First-principles data

At the OFR2 level, Mg<sub>2</sub>Cu<sub>4</sub>SiGeS<sub>6</sub>Se<sub>2</sub> (Cm) (at 20 GPa) shows a hole mass (harmonic mean over directions) of 0.579 m_e.